Calculated properties

RPBE//r²SCAN+rVV10 gives the etch step CCl4(g) → CCl3 (near the surface, with no covalent bond to it) + Cl (on 1 In) (CCl4 breaking its C-Cl bond) on clean InP(110) (lateral cell area of 1.47 nm²) (remark: not checked against measurements) an activation barrier (from the adsorbed state) of 0.59 eV, a transition-state energy (relative to the separated reactants) of 0.92 eV, a reverse barrier of 0.12 eV and an overall barrier (largest rise from any state to a later one) of 0.92 eV.

r²SCAN+rVV10 predicts that the etch step *Zn + *SH + HI(g) → *Zn-I + H2S(g) (HI turning SH into H2S) on zinc-blende ZnS(110), with one H2S for each top Zn, a third of them split into SH and H (1.22 nm² cell) (remark: not checked against measurements; a higher saddle may lie on the way; no saddle was found) has an activation barrier (from the start of the path) of 0.38 eV.